DFT results

Compound  Symmetry  Theory  Result
RhPdBe<sub>2</sub>  No. 225  GGA-PBEsol  logarithmic average phonon frequency ω<sub>log</sub> 25.3 meV; λ × mean-squared phonon energy 187 meV²
TcIrB<sub>4</sub>  No. 25  r²SCAN  logarithmic average phonon frequency ω<sub>log</sub> 25.8 meV; intrinsic London penetration depth calculated with r²SCAN 68 nm; coherence length ξ of the defect-free superconductor calculated with the r2SCAN functional 69 nm; relative width of the superconducting gap distribution on the Fermi surface (r2SCAN functional) 60 %; electron–phonon coupling constant times mean square phonon energy in r2SCAN 1302 meV²
Pt<sub>5</sub>InP  No. 123  GGA-PBEsol  logarithmic average phonon frequency ω<sub>log</sub> 11.5 meV; λ × mean-squared phonon energy 44 meV²
ZrAu<sub>2</sub>Zn  No. 123  GGA-PBEsol  logarithmic average phonon frequency ω<sub>log</sub> 9.1 meV; defect-free London length λ<sub>L</sub> 37 nm; ξ<sub>clean</sub> 784 nm; λ × mean-squared phonon energy 82 meV²; superconducting thermodynamic critical field B<sub>c</sub> at T = 0 K 9 mT
SrYIr4  F-43m  GGA-PBEsol  logarithmic average phonon frequency ω<sub>log</sub> 9.7 meV; defect-free London length λ<sub>L</sub> 92 nm; ξ<sub>clean</sub> 10 nm; relative spread of the superconducting gap Δ<sub>k</sub> across the Fermi surface 24 %; λ × mean-squared phonon energy 168 meV²
ZrNb<sub>2</sub>MoN<sub>4</sub>  No. 187  GGA-PBEsol  logarithmic average phonon frequency ω<sub>log</sub> 33.0 meV; defect-free London length λ<sub>L</sub> 78 nm; ξ<sub>clean</sub> 1627 nm; λ × mean-squared phonon energy 630 meV²
cubic Ti<sub>3</sub>Sb  -  GGA-PBEsol  logarithmic average phonon frequency ω<sub>log</sub> 15.0 meV; defect-free London length λ<sub>L</sub> 82 nm; ξ<sub>clean</sub> 5 nm; relative spread of the superconducting gap Δ<sub>k</sub> across the Fermi surface 26 %; λ × mean-squared phonon energy 536 meV²
Zr<sub>3</sub>Sb  No. 223  GGA-PBEsol  logarithmic average phonon frequency ω<sub>log</sub> 12.8 meV; defect-free London length λ<sub>L</sub> 71 nm; ξ<sub>clean</sub> 15 nm; relative spread of the superconducting gap Δ<sub>k</sub> across the Fermi surface 33 %; λ × mean-squared phonon energy 251 meV²
BaPtCd<sub>2</sub>  No. 63  GGA-PBEsol  logarithmic average phonon frequency ω<sub>log</sub> 8.4 meV; defect-free London length λ<sub>L</sub> 59 nm; ξ<sub>clean</sub> 3115 nm; λ × mean-squared phonon energy 39 meV²
BaPt  No. 194  GGA-PBEsol  logarithmic average phonon frequency ω<sub>log</sub> 7.5 meV; λ × mean-squared phonon energy 10 meV²
IrInSn  No. 216  GGA-PBEsol  logarithmic average phonon frequency ω<sub>log</sub> 9.4 meV; defect-free London length λ<sub>L</sub> 36 nm; ξ<sub>clean</sub> 636 nm; relative spread of the superconducting gap Δ<sub>k</sub> across the Fermi surface 50 %; λ × mean-squared phonon energy 80 meV²
Na<sub>2</sub>PdH<sub>4</sub>  No. 139  GGA-PBEsol  logarithmic average phonon frequency ω<sub>log</sub> 68.2 meV; defect-free London length λ<sub>L</sub> 49 nm; ξ<sub>clean</sub> 8817 nm; λ × mean-squared phonon energy 3534 meV²